First-principles data

BN (boron nitride) (F4̄3m), Si interstitial (Siᵢ), charge state +2
functional: HSE06
remark: from a small supercell, whose images affect the defect strongly
d(Si–N) to the closest N atom: 1.67 Å
spring constant for stretching between silicon and the closest nitrogen atom: 25.9 eV/Å²
silicon–nitrogen separation for the 2nd to 3rd closest neighbouring nitrogen atoms: 1.68 Å
Si–N stretching force constant for the 2nd to 3rd nearest N atoms: 24.5 eV/Å²
d(Si–N) for the 4th nearest N atom: 1.71 Å
k_stretch(Si–N) for the 4th nearest N: 20.2 eV/Å²